Calculated properties

According to RPBE//rev-vdW-DF2, the reaction ZrCl4(g) + 4 SiH2I2(g) → ZrSi2(s) + 2 SiCl2(g) + 4 H2(g) + 8 I(g) (remark: this method missed its lab check, putting depositions too far uphill) has an electronic reaction energy of 16.62 eV, a reaction free energy with each gas at 1 bar (200 °C) of 11.98 eV, a reaction free energy with each gas at 1 bar (300 °C) of 11.04 eV and a reaction free energy with each gas at 1 bar (400 °C) of 10.10 eV. At the r²SCAN ΔSCF on r²SCAN+rVV10 geometries level, a surface O atom (bonded to 2 H and Ga; donating 2 H bonds to O; 0.1 Å below the adsorbate-free surface's top heavy atom) beside the adsorbed product of the step O-H* + Si2Cl6 → O-Si(SiCl3)Cl2* + HCl (SiCl3 = trichlorosilyl) on GaN(0001), with OH on three in four of the top Ga atoms and H2O on the rest (coverage 0.95 per nm²) (remark: its lab check passed, but had no case like this; the slab has an unscreened polarization field; the surface is metastable, as it has a lower form; the slab's own field lowers the top's lines by roughly 0.2 eV against the substrate's; the product may have lower forms) shows a core-level O 1s binding energy (from the vacuum level of the adsorbate-free surface, calibrated to one measured line) of 538.06 eV. According to DFT (r2SCAN), an O atom (bonded to 2 Ga and 1 Zn; 3.76 Å from the defect) at an O vacancy holding two H (charge 0; as two H on metals; the missing O was bonded to 3 In and 1 Zn; nearest metals In at 2.0 Å, In at 2.1 Å, Zn at 2.5 Å, In at 2.6 Å and Zn at 3.2 Å) in amorphous In-Ga-Zn oxide (In:Ga:Zn = 2:1:3) (remark: such values missed their lab check; a learned potential made the glass) has a quadrupole coupling C_Q of ¹⁷O of 4.24 MHz and a field-gradient asymmetry η of 0.78. At the rev-vdW-DF2 level, AlH2(N(CH3)2) on Ni2Al3(10-11) terminated by aluminum (remark: this method missed its lab check on binding energies) shows a harmonic free energy of adsorption at 10 Pa (200 °C) of -1.26 eV, a harmonic free energy of adsorption at 10 Pa (300 °C) of -0.98 eV and a harmonic free energy of adsorption at 10 Pa (400 °C) of -0.70 eV. At the LDA on rescaled PBEsol geometries level, a kink in the [011]-oriented step on the (100) surface of cubic cobalt in No. 225 (using the kinked (11 -2 1) surface without reconstruction, kink separation 7.3 Å, terraces of width 9.0 Å) (remark: the same calculation in r2SCAN+rVV10 missed its lab check) shows a kink formation energy of 210 meV, a mean distance between thermal kinks (estimated at 25 °C for independent kinks) of 430 nm, a mean distance between thermal kinks (estimated at 200 °C for independent kinks) of 21 nm and a mean distance between thermal kinks (estimated at 400 °C for independent kinks) of 4.8 nm. At the r²SCAN on r²SCAN+rVV10 geometries level, a surface Ga atom (bonded to 3 As, and to O of the adsorbate; 2.6 Å below the adsorbate-free surface's top heavy atom) beside intact adsorbed O2 on bare In0.5Ga0.5As(110) surface (at a coverage of 0.69/nm²) (remark: the alloy is an ordered stand-in; a bond of the surface opens) shows a Bader charge of Ga (ground state) of 1.00 e and a Bader charge of Ga (with the core hole, counting its charge) of 0.99 e. At the DD-r²SCAN level, C on O's site next to interstitial H in HfZrO4 in Pc (on the O site with 2 Hf + 1 Zr neighbours at a mean 2.11 Å, net spin 1 μB at charge 0 and 0 μB at charge -1, in a metastable form at charge -1) (remark: one charge is never the lowest (negative U)) shows a mass-weighted displacement ΔQ between the charge states (0/-1) of 2.70 amu^½ Å and a largest displacement of an atom between the charge states (0/-1) of 0.37 Å. According to hybrid DFT (HSE06), substitutional Hg on the Ge site in tetragonal germanium dioxide (total magnetic moment 1 μB for q = +1 and 2 μB for q = 0) (remark: such values missed their lab check) has an emission width at 0 K (electron capture at charge +1) of 0.65 eV. At the LAK on r²SCAN geometries level, an O atom (bonded to 1 In, 2 Ga and 1 Zn; 2.51 Å from the defect) at an O vacancy holding one H (charge +1; as H on metal; the missing O was bonded to 2 In, 1 Ga and 1 Zn; nearest metals Ga at 1.8 Å, Zn at 2.1 Å, In at 2.2 Å, In at 2.5 Å and In at 3.4 Å) in amorphous phase of In-Ga-Zn-O with 3:2:1 cation stoichiometry (remark: such values missed their lab check; a learned potential made the glass; the sign means little, as η is near 1) shows a quadrupole coupling C_Q of ¹⁷O of 1.69 MHz. According to DD-PBE0 on HSE06 geometries, Sc on Hf's site next to Ti on Hf's site in HfO2 in Pca21 (charge 0, spin 1/2, about C1 symmetry, nucleus: Sc with 7 O at 2.05 to 2.38 Å, part of the defect, 2.38 Å from the atom with the most spin) (remark: transition-metal guests' couplings missed their lab check; a lower, rearranged state exists; the electron may be partly the host's own) has an isotropic ⁴⁵Sc hyperfine coupling a of -6.44 MHz and an axial ⁴⁵Sc hyperfine coupling b (A∥ = a + 2b) of 0.80 MHz. At the DFT (r2SCAN) level, one Br atom captured by the Ni monovacancy in orthorhombic nickel monosilicide in No. 62 (Br coordinated by 5 Ni and 3 Si, one Si displaced from its site onto the Ni sublattice, vacancy formation energy included, Br referenced to Br2 gas and removed Ni to elemental Ni) (remark: not checked against measurements) shows a solution energy (without zero-point energy) of 5.55 eV and a solution energy (with zero-point energy) of 5.57 eV. According to r²SCAN on HSE06 geometries, Mg on Ga's site next to O on P's site in zinc-blende GaP in F-43m (charge -1, spin 1/2, about Cs symmetry, nucleus: Ga with 4 P at 2.36 to 2.37 Å, 3.9 Å from the atom with the most spin) (remark: the isotropic part lacks core polarization; in a test radical the isotropic part was over 25% off the all-electron value) has an isotropic ⁶⁹Ga hyperfine coupling a of 95.0 MHz and an axial ⁶⁹Ga hyperfine coupling b (A∥ = a + 2b) of 4.74 MHz. At the transition-state theory with Eckart tunneling on ωB97M-V//ωB97X-D3(BJ) level, the oxo-transfer reaction RuCl4 + N2O → RuOCl4 + N2 in the gas phase (remark: this method missed its lab check on rates; a ground state's spin is unsure; spin-contaminated; a far lower saddle may exist) shows a log10 of the rate constant in cm³ molecule⁻¹ s⁻¹ (100 °C, high-pressure limit) of -37.9, a log10 of the rate constant in cm³ molecule⁻¹ s⁻¹ (200 °C, high-pressure limit) of -32.5, a log10 of the rate constant in cm³ molecule⁻¹ s⁻¹ (300 °C, high-pressure limit) of -29.0 and a log10 of the rate constant in cm³ molecule⁻¹ s⁻¹ (400 °C, high-pressure limit) of -26.5. According to LAK on r²SCAN geometries, a Zn atom (bonded to 3 O; to 4 O without the defect; 2.51 Å from the defect) at an O vacancy holding one H (charge -1; as H on metal; the missing O was bonded to 1 In and 3 Zn; nearest metals Zn at 1.7 Å, In at 1.8 Å, Zn at 2.2 Å, Zn at 2.5 Å and Zn at 3.5 Å) in amorphous phase of In-Ga-Zn-O with 1:1:2 cation stoichiometry (remark: such values missed their lab check; a learned potential made the glass; it may ionize in a larger cell; metals trap two of the electrons, and in HSE06 such forms are almost never as stable as charge +1) has a quadrupole coupling C_Q of ⁶⁷Zn of 48.5 MHz. At the rev-vdW-DF2 level, CH3O adsorbed on Mo(110) precovered with 1.1 PhMe per nm² (1.75 nm² cell) shows a shortest bond from adsorbate O to surface Mo of 2.14 Å, a C-H bond length within the adsorbate of 1.10 Å and a C-O bond length within the adsorbate of 1.44 Å. At the DFT (r2SCAN) level, Au diffusion in bulk Cu (remark: this method missed its lab check) shows an energy of the substitutional Au above the most stable state of Au there of 0.00 eV and an energy of the pair of substitutional Au and a vacancy on Cu sites above the most stable state of Au there of 0.99 eV. According to LAK on r²SCAN geometries, a Zn atom (bonded to 4 O; 2.00 Å from the defect) at an O vacancy (charge +2; the missing O was bonded to 1 In and 3 Zn; nearest metals Zn at 1.8 Å, Zn at 2.0 Å, Zn at 2.2 Å, In at 2.4 Å and Ga at 3.5 Å) in amorphous phase of In-Ga-Zn-O with 1:1:4 cation stoichiometry (remark: such values missed their lab check; a learned potential made the glass) has a quadrupole coupling C_Q of ⁶⁷Zn of -26.3 MHz. According to PBE0-D3(BJ)//ωB97X-D3(BJ), the product complex of the gas-phase protolysis Ir(CH3O)2F4 + CH3OH → Ir(CH3O)3F3 + HF (quartet) (remark: not checked against measurements; strong spin-orbit coupling is left out) has an enthalpy at 298 K relative to the separated reactants of -65.8 kJ/mol. At the hybrid DFT (HSE06) level, H_i in the interface region of HfO2 on In-terminated InP(001) (4.5 Å into the InP from interface 2, the lower cation-terminated (001) face of InP against HfO2, bonded to 1 H at charge +1, bonded to 1 In at charge -1) (remark: one site in one model; a metastable level; its depth differs with its charge; this method missed its lab check) shows a transition level above valence band of InP (0/-1) of 1.03 eV, a transition level below conduction band of InP (0/-1) of 0.30 eV, a transition level above valence band of amorphous HfO2 (0/-1) of 2.55 eV and a transition level below conduction band of amorphous HfO2 (0/-1) of 3.00 eV. According to r²SCAN ΔSCF, an O atom (of a hydroxyl; neighbours Zn at 2.09 Å (which has 5 O), In at 2.21 Å (6 O), In at 2.39 Å (6 O); H at 0.972 Å; 0.97 Å from the defect) at interstitial H (charge -1; as a hydroxyl; nearest metals In at 2.5 Å, In at 2.6 Å, Zn at 2.6 Å, Zn at 2.7 Å and Zn at 2.7 Å) in amorphous phase of In-Ga-Zn-O with 3:1:2 cation stoichiometry (remark: a learned potential made the glass; metals trap two of the electrons, and in HSE06 such forms are almost never as stable as charge +1; includes a lasting rearrangement of the glass; without the cell's charged background, about 0.2 eV higher per unit of positive charge) has a core-level O 1s binding-energy shift (relative to its element's mean in the defect-free film) of 1.38 eV. At the ωB97X-D3(BJ) level, the reactant complex of the gas-phase oxidative addition Rh(EtCp)(CO) + H2O → RhH(EtCp)(OH)(CO) (total electron spin 0) shows an entropy at 298 K and 1 bar relative to the separated reactants of -141.1 J/(mol K) and a total Hirshfeld charge on the first reactant's atoms of -0.17 e. According to CCSD(T)//ωB97X-D3(BJ), the reaction WF5(SH)(g) + e⁻ → WF5⁻(g) + SH(g) (remark: not checked against measurements; some of this molecule's thresholds have a large triples correction) has a thermochemical threshold energy at 0 K of -0.07 eV. According to rev-vdW-DF2, the band of the symmetric Pt-O stretch of O bonded to three Pt (mixed with the Pt-O stretch of O bonded to Pt and Ru; one mode per cell) at the reacting site after the step RuO4 → RuO3* + O* on clean (111) surface of platinum (in-plane cell area of 1.1 nm²) (remark: such values missed their lab check in r2SCAN+rVV10; the product may have lower forms) has a harmonic wavenumber of 450 cm-1. At the TASK level, C on Si's site with added H near the interface of SiO2 on Si0.75Ge0.25(001) strained to Si (z = 3.5 Å into Si0.75Ge0.25, with z = 0 at interface 1) (remark: one site in one model; one charge is only metastable; the same calculation in HSE06 missed its lab check) shows a transition level above valence band of Si0.75Ge0.25 (+1/0) of -0.68 eV. At the HSE06 ΔSCF on r²SCAN geometries level, a pair made of the Hf vacancy and the O vacancy in zircon-type hafnium silicate (charge 0, atom: O with 1 O at 1.49 Å and 1 Si at 1.70 Å, 1.9 Å from the defect) (remark: such values missed their lab check) shows a core-level O 1s binding-energy shift (relative to the perfect crystal) of 2.06 eV. At the harmonic transition-state theory on r²SCAN+rVV10//rev-vdW-DF2 level, the reaction H2* → 2 H* on Al/Ir-terminated IrAl(110) precovered with 8.8 CH3 per nm² (1.02 nm² cell) (remark: the same calculation in rev-vdW-DF2 missed its lab check on clean surfaces' barriers; the barrier may be too low, as DFT didn't follow the whole path) shows a log10 of the forward rate constant in s⁻¹ (200 °C) of -3.5, a log10 of the forward rate constant in s⁻¹ (300 °C) of -1.3, a log10 of the forward rate constant in s⁻¹ (400 °C) of 0.3, a log10 of the backward rate constant in s⁻¹ (300 °C, per site at unit coverages) of -6.7 and a log10 of the reaction probability per collision from the gas (300 °C, if the layer doesn't block it) of -13.0. At the TASK level, near-interface As vacancy in Al2O3/In0.5Ga0.5As(110) (interface 1 (Al2O3 on the upper (110) face of In0.5Ga0.5As), 7.1 Å into In0.5Ga0.5As, bonded to 2 Ga + 2 In) (remark: one site in one model; the same calculation in HSE06 missed its lab check) shows a transition level above valence band of In0.5Ga0.5As (+1/-1) of 0.42 eV. According to HISS, interstitial H near the interface of HfO2 on Ge(001) (0.2 Å into the Ge from interface 1, the upper (001) face of Ge against HfO2, bonded to 1 O at charge +1, bonded to 1 O at charge -1) (remark: one site in one model; includes a wider rearrangement of the stack; its rebonding leaves an atom further out short of a bond; the H stays a proton, with its electrons on the stack's own atoms; the same calculation in HSE06 missed its lab check) has an effective correlation energy U (charge 0) of -4.01 eV. At the r²SCAN-D4//ωB97X-D3(BJ) level, the gas-phase protolysis W(CH3)6 + HCl → W(CH3)5Cl + CH4 (remark: the same calculation in ωB97M-V missed its lab check on transition metals' reaction enthalpies) shows a reaction enthalpy at 298 K of -161.4 kJ/mol. According to DFT (r2SCAN), an O atom (neighbours Ga at 1.90 Å (which has 3 O), In at 2.21 Å (6 O), In at 2.23 Å (5 O), Zn at 2.35 Å (4 O); 2.82 Å from the defect) at an O vacancy holding one H (charge 0; as H on metal; the missing O was bonded to 2 In, 1 Ga and 1 Zn; nearest metals In at 1.9 Å, In at 2.5 Å, Zn at 2.6 Å, Ga at 2.9 Å and Zn at 3.4 Å) in amorphous InGaZnO4 of low density (4.75 g/cm³) (remark: not checked against measurements; a learned potential made the glass; it may ionize in a larger cell; this form is never the stable one in HSE06) has an isotropic ¹⁷O hyperfine coupling of -102 MHz, a principal ¹⁷O hyperfine value (smallest in size) of -91.0 MHz, a principal ¹⁷O hyperfine value (middle in size) of -91.0 MHz and a principal ¹⁷O hyperfine value (largest in size) of -125 MHz. According to RPBE-D3//r²SCAN+rVV10, WF6 on InP(100)(2×2) terminated by P dimers carrying one H per dimer (non-dissociative adsorption, θ = 0.72 nm⁻²) (remark: not checked against measurements) has an adsorption energy (negative if bound) of -0.31 eV. At the DFT-PBEsol level, the band of the Si-O stretch of O bonded to Si and Zn (mixed with the Zn-O stretch of O bonded to Si and Zn; one mode per cell) at the reacting site before the step Zn-O-H* + HfCl4 → Zn-O-HfCl3* + HCl (earlier: ZnMe2 binds at O-H and loses Me as CH4, then H2O replaces the grafted group's Me with OH, releasing CH4) on α-cristobalite SiO2(101) slab bearing 4.9 single silanols (≡Si-OH) per square nanometer of surface (in-plane cell area of 1.6 nm²) (remark: such values missed their lab check in r2SCAN+rVV10) shows a harmonic wavenumber of 1055 cm-1.